Computed values

| Formula | Space group | Case | Theory | Remark | Specific surface energy [J/m^2] |
|---|---|---|---|---|---|
| cubic perovskite SrGeO<sub>3</sub> | - | (110) surface | DFT (r2SCAN) | - | 1.31 |
| AgZn2GaS4 | I-42m | (101) surface | r2SCAN+rVV10 | - | 0.71 |
| LiTeBr4 | P-1 | (-111) surface | r2SCAN+rVV10 | - | 0.13 |
| BaAgTeF | P4/nmm | (111) surface | r2SCAN+rVV10 | - | 0.68 |
| Pd<sub>5</sub>TlAs | P4/mmm | (112) surface | DFT (r2SCAN) | - | 1.17 |
| BaCN2 | I4/mcm | (001) surface | DFT (r2SCAN) | - | 0.68 |
| LiMgPtSb | F-43m | (100) surface | r2SCAN+rVV10 | - | 0.74 |
| Cu<sub>2</sub>As | P4/nmm | (111) surface | DFT (r2SCAN) | - | 0.81 |
| Hf<sub>2</sub>InC MAX phase | - | (20-21) surface | DFT (r2SCAN) | - | 2.01 |
| Bi24RhSb7S48 | P1 | (111) surface | r2SCAN+rVV10 | - | 0.31 |
| CuAlSeS | I212121 | (101) surface | r2SCAN+rVV10 | - | 0.66 |
| Fe3Co4Al | P4/mmm | (100) surface | DFT (r2SCAN) | - | 2.65 |
| LaNi<sub>4</sub>Sb<sub>3</sub>O<sub>12</sub> | P1 | (10-1) surface | DFT (r2SCAN) | - | 1.07 |
| BiMg<sub>4</sub>Al<sub>3</sub>Cr<sub>4</sub>S<sub>16</sub> | P2/m | (011) surface | DFT (r2SCAN) | - | 1.00 |
| α-PbO2-type GeO<sub>2</sub> | Pbcn | (011) surface | DFT (PBEsol) | - | 1.31 |
| Sc<sub>6</sub>ZnTe<sub>2</sub> | Pnma | (100) surface | r2SCAN+rVV10 | - | 0.99 |
| Zr<sub>2</sub>SiAsPo<sub>2</sub> | P-4m2 | (001) surface | DFT (r2SCAN) | - | 0.06 |
| YCuO<sub>3</sub> | Pnma | (100) surface | DFT (r2SCAN) | - | 1.17 |
| BaCu<sub>2</sub>Ga | R-3m | (10-17) surface | r2SCAN+rVV10 | - | 1.01 |
| Nb<sub>2</sub>O<sub>2</sub>F<sub>3</sub> | C2/c | (100) surface | DFT (r2SCAN) | - | 0.73 |
| OsW<sub>7</sub>S<sub>16</sub> | Cm | (001) surface, different surface termination | r2SCAN+rVV10 | - | 0.19 |
| TiTa<sub>2</sub>O<sub>6</sub> | P-1 | (011) surface | DFT (r2SCAN) | - | 1.43 |
| HfVSi | P4/nmm | (112) surface | DFT (r2SCAN) | - | 2.56 |
| LiSr<sub>17</sub>Cu<sub>18</sub>P<sub>18</sub> | P3m1 | (11-21) surface | DFT (r2SCAN) | perhaps lowered by a distortion | 0.97 |